Computed values

Formula	Symmetry	Functional	Remark	Result
TaW2Mo	Pm	EAM (force field)	without LO-TO splitting	maximum zone-center phonon frequency (no LO-TO splitting) 238 cm⁻¹
VNb3O10	Pm, #6	SCAN+rVV10	-	V/N 12.0 Å^3/atom
Sn2Zn	Fm-3m, #225	DFT (r2SCAN)	-	unit cell dimension a 6.686 Å; D_calc 6.728 g/cm3; mean distance to the closest neighbouring atom 2.895 Å
Zn2Si2P3As	C2	DFT (r2SCAN)	-	E_f -0.37 eV atom⁻¹
CaSr3SO3	Amm2, #38	MS-PBEl	doubtful	effective mass of electrons 0.50 m0
SnFe4Y2Si3	Amm2, #38	PET-OMat-S (machine-learned potential)	-	E_f -0.50 eV atom⁻¹
IrSF	R3m, #160	vdW-DF3-opt1	-	calculated band-gap energy 1.16 eV
Sn5InNi6	R32, #155	DFT (PBEsol)	-	V/N 16.8 Å^3/atom